{"compound": "KEuHfWO6", "space_group": "F-43m", "method": "PBEsol", "lattice constant a [Å]": 8.022, "mass per unit volume [g/cc]": 8.355, "nearest-neighbor distance averaged over all atoms [Å]": 2.137, "shortest Hf–neighbor distance in the first coordination shell [Å]": 2.063, "longest Hf–X distance (X = first-shell neighbor) [Å]": 2.063}